[r²SCAN on HSE06 geometries] corundum (Al2O3), C incorporated on the Al sublattice (C_Al), charge +3, spin 1, about C1 symmetry, nucleus: Al with 6 O at 1.83 to 1.99 Å, 1.88 Å from the atom with the most spin: quadrupole coupling eQVzz/h of ²⁷Al = -2.00 MHz, net spin on the atom (in its Voronoi cell) = -0.008 electrons
[DD-PBE0 on HSE06 geometries] wurtzite AlN [P6_3mc], P incorporated on the N sublattice (P_N), charge +1, spin 1/2, about C3v symmetry, nucleus: Al with 4 N at 1.90 to 1.91 Å, 3.1 Å from the atom with the most spin: quadrupole coupling eQVzz/h of ²⁷Al = 1.10 MHz, net spin on the atom (in its Voronoi cell) = 0.002 electrons